{"compound": "TaNb3C3", "space_group": "R3m", "system": "Mo substituting for Nb (site 2 of 3), under +1.5% of biaxial strain in the (0001) plane (on the ordered crystal's own axes), 1 in 12", "method": "DFT (PBE)", "ΔE_sub [eV]": 0.46}
{"compound": "GeSSe", "space_group": "P3m1", "system": "nanosheet, 1 layer", "method": "DFT-LDA", "remark": "doubtful", "EA [eV]": 5.57}